compound & symmetry & case & method & remark & axial part b of the ¹⁸⁹Os hyperfine interaction (A∥ = a$_{iso}$ + 2b) [MHz] \\
\hline
monoclinic zirconium(IV) oxide & P2$_{1}$/c & $\mathrm{Os_{Zr}}$ defect, charge -3, spin 1/2, about C1 symmetry, nucleus: Os with 4 O at 1.97 to 2.09 Å and 1 Zr at 2.64 Å, part of the defect and with the most spin & DD-PBE0 on HSE06 geometries & transition-metal guests' couplings missed their lab check; this charge is never the stable one; the orbital term is left out, and may be large; the isotropic part lacks core polarization & -74.6 \\